Simulation summary

OH-terminated amorphous SiO₂ (4.1 OH nm⁻²), reaction [C2F3O2]* + HfCl4 → Cl* + [C2F3O2]HfCl3 at a full inhibitor layer of CF3COOH (bound by CF3COOH + OH* → C2O2F3* + H2O; 3.4 per nm²), 1.45 nm² cell by r2SCAN+rVV10 (remark: not checked against measurements; one patch of a glass that a learned potential made; the slab has a lower form) → reaction energy (from the separated reactants to the adsorbed products) -0.39 eV, reaction energy (from the separated reactants to the separated products) 0.27 eV
H-covered GaN(0001), reaction H* + H* → H2(g) (recombinative desorption) at two neighbouring top atoms (Sc-H and Ga-H), H on three top atoms in four, 1.05 nm² cell by r2SCAN+rVV10 (remark: not checked against measurements) → reaction energy (to the separated products) 1.07 eV, reaction energy (to the adsorbed products, before desorption) 0.79 eV, desorption energy of the gaseous product 0.28 eV
clean W(110), reaction C6H6 → C6H5* + H* (by C-H scission), 1.13 nm² cell by r2SCAN+rVV10 (remark: not checked against measurements) → reaction energy (from the separated reactants to the adsorbed products) -3.08 eV
reaction Ru(EtCp)* → Ru* + (EtCp)* on Ru(0001) by optB88-vdW//rev-vdW-DF2 (remark: this method puts whole depositions too far uphill) → reaction energy (each species adsorbed separately) 0.14 eV
dissociation of adsorbed CHCHCCHO into adsorbed CHCHCCO and H on Cu(111) by r2SCAN+rVV10//rev-vdW-DF2 (remark: not checked against measurements) → reaction energy (each species adsorbed separately) 0.37 eV
reaction MoCpN(CO)* → MoCp(CO)* + N* on Mo(110) by rev-vdW-DF2 (remark: this method puts whole depositions too far uphill; close to its periodic image, so may depend on the cell's size) → reaction energy (each species adsorbed separately) 0.50 eV
non-crystalline Si₃N₄ with 4.3 surface NH₂ and 4.3 surface NH per square nanometer, reaction NH2* + MeSO3H → O3SMe* + NH3 (MeSO3H = methanesulfonic acid), 1.16 nm² cell by r2SCAN+rVV10 (remark: not checked against measurements; its edge-sharing tetrahedra may be unusually reactive; one patch of a glass that a learned potential made; the slab has a lower form) → reaction energy (from the separated reactants to the adsorbed products) -1.37 eV, reaction energy (from the separated reactants to the separated products) -1.02 eV, desorption energy of the gaseous product 0.35 eV
AlH(CH₃)₂Br* + TaBr₄* → Ta(CH₃)Br₄* + AlH(CH₃)Br* on Al₃Ta(110) (Al termination) by optB88-vdW//rev-vdW-DF2 (remark: this method puts whole depositions too far uphill) → reaction energy (each species adsorbed separately) 0.68 eV
the reaction CHCC* → CH* + C2* on Mo/Si-terminated tetragonal MoSi2(110) by optB88-vdW//rev-vdW-DF2 (remark: not checked against measurements) → reaction energy (each species adsorbed separately) -0.85 eV
a-SiN:H with 20 at.% H (Si₄₄N₆₂H₂₆ model), reaction Si-N + H2O → Si-OH + H-N of one molecule with one Si-N bond, mean over 3 typical bonds by rev-vdW-DF2 on r2SCAN+rVV10 geometries (remark: the same calculation in r2SCAN+rVV10 missed its lab check on reaction energies; the glass is a bond-switching model; many such bonds gave no path; at some sites the attacked bond doesn't fully break; at some sites it includes a lasting rearrangement of the glass) → reaction energy (from the free gas and the empty glass, negative if favourable) 1.30 eV
AlH₃I* -> AlH₂I* + H* on γ-TiAl(110) with Al termination by rev-vdW-DF2 (remark: this method puts whole depositions too far uphill; a bond is so stretched that an adsorbate may be little more than its pieces) → reaction energy (each species adsorbed separately) -0.31 eV
dissociation of adsorbed CH₃CNHCH₂ into adsorbed CH₃CNHCH and H on Ir(111) by rev-vdW-DF2 (remark: not checked against measurements) → reaction energy (each species adsorbed separately) -0.22 eV
bare anatase TiO2(101), reaction Hf(NMe2)3* → Hf(NMe2)2* + NMe2* (further dissociation; following Hf(NMe2)4 → Hf(NMe2)3* + NMe2*; the grafted Hf is bonded to three O of the surface), 1.16 nm² cell by r2SCAN+rVV10 (remark: not checked against measurements) → reaction energy 1.53 eV
elementary step CH₃C(O)O* + O* → CH₂C(O)O* + OH* on Ni(111) by r2SCAN+rVV10//rev-vdW-DF2 (remark: not checked against measurements) → reaction energy (each species adsorbed separately) 0.49 eV
OH-terminated amorphous Al₂O₃ (7.2 OH nm⁻²), reaction OH* + Hacac → acac* + H2O (Hacac = acetylacetone (enol)), 1.11 nm² cell by rev-vdW-DF2//r2SCAN+rVV10 (remark: not checked against measurements; one patch of a glass that a learned potential made; other bonds change too; the slab has a lower form) → reaction energy (from the separated reactants to the adsorbed products) -0.91 eV, reaction energy (from the separated reactants to the separated products) -0.13 eV, desorption energy of the gaseous product 0.77 eV
reaction Al(CH3CH(CH2)CH3)2(N(CH3)2)* → Al(CH3CH(CH2)CH3)2* + N(CH3)2* on Al-terminated Al3Ti(110) by optB88-vdW//rev-vdW-DF2 (remark: this method puts whole depositions too far uphill) → reaction energy (each species adsorbed separately) 0.01 eV